Computed values

Holes in CsNbN2 [Fd-3m] was studied in r2SCAN + spin-orbit coupling, where its S at carrier concentration 1e+18 cm⁻³ and T = 600 K equals 706 μV/K, its S at carrier concentration 1e+19 cm⁻³ and T = 600 K equals 507 μV/K, its S at carrier concentration 1e+20 cm⁻³ and T = 600 K equals 309 μV/K and its S at carrier concentration 1e+21 cm⁻³ and T = 600 K equals 114 μV/K.
Holes in Ca2Pt3O8 [R-3m] was studied in r2SCAN + spin-orbit coupling (remark: The undoped crystal's own electrons and holes change the coefficient by 10 μV/K or more up to 10¹⁸ per cm³ at 900 K, and the second set's often at heavier doping and lower temperature too. Those values hang on the gap, and on giving electrons and holes the same relaxation time. r2SCAN usually makes a gap too narrow. HSE06 gives these bands a gap of 2.98 eV), where its S at carrier concentration 1e+18 cm⁻³ and T = 600 K equals 731 μV/K, its S at carrier concentration 1e+19 cm⁻³ and T = 600 K equals 532 μV/K, its S at carrier concentration 1e+20 cm⁻³ and T = 600 K equals 335 μV/K and its S at carrier concentration 1e+21 cm⁻³ and T = 600 K equals 147 μV/K.